* Fe₄ZrSi₂ [P4₂/mnm]: MS-PBEl (remark: doubtful: it includes the strain energy of another functional's geometry) formation energy from the elements -0.41 eV/atom
* HgGeSb₂ [I-42d], Si_Ge, site fraction 1/10: r2SCAN a-axis length 6.378 Å, c 12.35 Å, mean dopant-site bond length (CN = 4) 2.611 Å, ΔV_atom/V_atom -0.374 %
* (101) SnAlMg₄ surface [P4/mmm], 11.6 Å slab: PET-MAD-S 1.6 (machine-learned potential) γ_surf 0.60 J/m^2
* MoNiP [Pnma], V substituting for Mo, 1 in 8: r2SCAN mean density of states in a window of roughly ±0.4 eV centred on EF 0.670 states/eV per atom, spin polarization near EF 4.86 %, cell spin magnetic moment 2.249 μB, largest atomic spin magnetic moment 1.344 μB
* TaLiO₃ [Cmcm], Br_O (next to 2 Li and 1 Ta), site fraction 1/18: PBEsol a-axis length 6.460 Å, b lattice parameter 8.010 Å, c 5.637 Å, mean dopant-site bond length (CN = 3) 2.714 Å, ΔV_atom/V_atom 4.333 %
* (101) Al₆Ta surface [I4/mmm], 8.4 Å slab: MACE-MPA-0 (machine-learned potential) γ_surf 1.20 J/m^2
* RhVTa₂ [P4₂/mmc]: r2SCAN a-axis length 5.068 Å, c 4.955 Å
* Ba2Nb5O9 [P4/mmm], Na substituting for Ba, 1 in 4: HSE06 (remark: doubtful: it includes the strain energy of another functional's geometry) substitution energy 1.92 eV
* TeO₃ [P6₃22], Ta_Te, site fraction 1/12: r²SCAN+D3(BJ)-ATM substitution energy -5.87 eV
* Mo₂WNbC₂ [P2₁]: SOGGA mean density of states in a window of roughly ±0.4 eV centred on EF 0.498 states/eV per atom
* Ga₃AgSr₂ [Fmmm]: HSE06 mean density of states in a window of roughly ±0.4 eV centred on EF 0.471 states/eV per atom
* Pt₂TiScCa [I-4m2]: SevenNet-0 (machine-learned potential) formation energy from the elements -0.90 eV/atom